Computed values

Calculations on the antipolar Pbca phase of Hf0.5Zr0.5O2 with La substituted on 6.25% of the cation sites and 1.56% of the O sites vacant for charge compensation (polar-phase (111) in-plane lattice, ε_∥ = +1%, this phase in its lowest-energy epitaxial orientation, single quasirandom Hf15Zr15La2O63 supercell) with r²SCAN+rVV10 (remark: not checked against measurements) yield an energy referenced to the polar Pca21 film of -10.5 meV per formula unit.
Calculations on monoclinic P21/c ZrO2 doped with 6.25% Ce on the cation sites (polar-phase (001) in-plane lattice, ε_∥ = -3%, this phase in its lowest-energy epitaxial orientation, single quasirandom Zr30Ce2O64 supercell) with DFT (PBEsol) (remark: not checked against measurements; the monoclinic phase is strongly distorted) yield an energy referenced to the polar Pca21 film of -25.0 meV per formula unit.
Calculations on Ca-doped m-ZrO2 (P21/c), 3.12 cat% Ca, with 1.56% compensating O vacancies (polar-phase (111) in-plane lattice, ε_∥ = +2%, this phase in its lowest-energy epitaxial orientation, single quasirandom Zr31CaO63 supercell) with HSE06 on r²SCAN+rVV10 geometries (remark: not checked against measurements) yield an energy referenced to the polar Pca21 film of -11.2 meV per formula unit.
With HSE06 on r²SCAN+rVV10 geometries, we obtain for the tetragonal (P42/nmc) phase of ZrO2 doped with Al on 6.25% of cation sites, with 1.56% of the O sites vacant for charge compensation (polar-phase (001) in-plane lattice, ε_∥ = -3%, this phase in its lowest-energy epitaxial orientation, single quasirandom Zr30Al2O63 supercell) (remark: the same calculation in r2SCAN+rVV10 missed its lab check) an energy referenced to the polar Pca21 film of -34.9 meV per formula unit.
Calculations on tetragonal (P42/nmc) ZrO2 with Gd on 6.25% of the cation sites and compensating vacancies on 1.56% of the O sites (clamped to the polar phase's (001) plane at -2% biaxial strain, in its own lowest orientation, one quasi-random Zr30Gd2O63 cell) with HSE06 on r²SCAN+rVV10 geometries (remark: the same calculation in r2SCAN+rVV10 missed its lab check) yield an energy referenced to the polar Pca21 film of -7.2 meV per formula unit.
With DFT (PBEsol), we obtain for tetragonal P42/nmc Hf0.5Zr0.5O2 with Ce substituting 6.25% of the cations (polar-phase (111) in-plane lattice, ε_∥ = +2%, this phase in its lowest-energy epitaxial orientation, single quasirandom Hf15Zr15Ce2O64 supercell) (remark: the same calculation in r2SCAN+rVV10 missed its lab check; the tetragonal cell is distorted, and is tetragonal only on average) an energy referenced to the polar Pca21 film of 17.0 meV per formula unit.
With DFT-LDA, we obtain for antipolar orthorhombic (Pbca) ZrO2 doped with 6.25 cat.% Ti (polar-phase (001) in-plane lattice, ε_∥ = +3%, this phase in its lowest-energy epitaxial orientation, single quasirandom Zr30Ti2O64 supercell) (remark: not checked against measurements) an energy referenced to the polar Pca21 film of -16.5 meV per formula unit.
With DFT (PBEsol), we obtain for the antipolar Pbca phase of HfO2 with Ba substituted on 3.12% of the cation sites and 1.56% of the O sites vacant for charge compensation (polar-phase (001) in-plane lattice, ε_∥ = -3%, this phase in its lowest-energy epitaxial orientation, single quasirandom Hf31BaO63 supercell) (remark: not checked against measurements) an energy referenced to the polar Pca21 film of -86.5 meV per formula unit.